First-principles data

## Ba2NiAuN (P4/mmm)
r2SCAN results
calculated band gap with spin-orbit coupling: 0.00 eV

## AgGe₄Te₅ (I4/mmm, No. 139)
r2SCAN+rVV10 results
calculated band gap with spin-orbit coupling: 0.00 eV

## Al₂MnTa (P4mm, No. 99)
r2SCAN results
calculated band gap with spin-orbit coupling: 0.00 eV

## Sc4Mg2Hf (Cmmm)
r2SCAN results
calculated band gap with spin-orbit coupling: 0.00 eV

## CuRbScTe₃ (Cmcm, No. 63)
HSE06 results
calculated band gap with spin-orbit coupling: 0.00 eV

## ordered RhSn₀.₂₅Si₀.₇₅ (Pm, No. 6)
r2SCAN results
calculated band gap with spin-orbit coupling: 0.00 eV

## Mo₅Ta₂ (R-3m, No. 166)
r2SCAN results
calculated band gap with spin-orbit coupling: 0.00 eV

## ordered Ta₀.₂₅Nb₀.₇₅Mn₂ (P1, No. 1)
r2SCAN results
calculated band gap with spin-orbit coupling: 0.00 eV